First-principles data

monoclinic Pb$_{5}$Te$_{2}$I$_{6}$ [C2/m, No. 12]; DFT-LDA; hole mass (harmonic mean over directions): 1.217 m_e
CuInSi2O6 [R3], +1% biaxial strain in the (0001) plane; r2SCAN meta-GGA (remark: doubtful); hole mass (harmonic mean over directions): 4.261 m_e
tetragonal digallium pentatelluride [I4/m, No. 87], +1% strain applied along the [100] axis; mBJ (remark: doubtful); hole mass (harmonic mean over directions): 0.505 m_e
tetragonal HgCd$_{2}$BeS$_{4}$ [I-42m, No. 121]; DFT (PBEsol); hole mass (harmonic mean over directions): 0.345 m_e; median energy of the optical transitions: 5.299 eV